Simulation summary

When MnP-type zirconium monotelluride is calculated with r2SCAN, intrinsic part, bands filled at 300 K, the unconventional spin Hall conductivity (r²SCAN, spin polarisation along the spin flow) is 47 ħ/e S/cm and the σ_SH (r2SCAN) is -67 ħ/e S/cm.